Calculated properties

At the DFT (r2SCAN) level, Mo replacing Si at the (211) twin in C11b-structured WSi$_2$ (Si substitutional site, 0.7 Å off the boundary plane, 1 solute/0.85 nm²) (remark: not checked against measurements) shows an E$_{seg}$ vs. substitutional solute in bulk WSi$_2$ (E$_{seg}$ < 0: segregation favored) of -1.89 eV.